DFT results

GaSc₃Cu₂O₈ (space group R3̄m) (+1.5% biaxial strain in the (11-20) plane) was studied in PBE, where its volume equals 12.0 Å³/atom.
Within PBE, Ga2AlP3 (space group P3m1) (+2.4% uniaxial strain along [1-100]) is found to have a volume of 21.5 Å³/atom.
Within WC, ordered Hf₀.₅Ti₀.₅N (space group Pmmn) (-0.75% biaxial strain in the (001) plane) is found to have a density of states within about 0.2 eV of the Fermi level of 0.364 states/eV per atom.
PbMg2I6 (space group R3m) (-1.6% uniaxial strain along [0001]) was studied in PBE+D3(BJ), where its hole mass (harmonic mean over directions) equals 1.180 m_e, its energy relative to the unstrained cell equals 0.608 meV/atom and its uniaxial stress, positive in tension equals -0.339 GPa.
Within PBEsol+U, TaNbO5 (space group Pmn21) is found to have a volume of 13.9 Å³/atom.
Within PBE+D3(BJ), ordered CdSe₀.₅Te₀.₅ (space group P3m1) is found to have a formation energy of -0.43 eV/atom.
SnHfSrBaO₆ (space group Pmmm) (+0.8% uniaxial strain along [010]) was studied in HSE06@PBE, where its calculated band gap equals 5.23 eV.
CdNa₆Br₈ (space group Fm3̄m) was studied in PBE+D3, where its lowest optical phonon at the zone centre (negative if imaginary) equals 53.58 cm⁻¹.
ordered Sn₀.₅Ge₀.₅O₂ (space group R3̄m) was studied in PET-OMat-S (machine-learned potential), where its volume equals 25.1 Å³/atom.
zircon-type BVO (-2.4% uniaxial strain along [110]) was studied in PBE, where its mean transverse strain equals 0.999 %.
ordered Sr₀.₅Ca₀.₅HfO₃ (space group P4/mmm) was studied in r2SCAN (remark: doubtful: it includes the strain energy of another functional's geometry), where its formation energy equals -3.65 eV/atom.
Within SevenNet-l3i5 (machine-learned potential), ordered W₀.₂₅Mo₀.₇₅Si₂ (space group C2/m) (+0.8% biaxial strain in the (001) plane) is found to have an energy relative to the unstrained cell of 1.625 meV/atom and a mean in-plane stress, positive in tension of 2.353 GPa.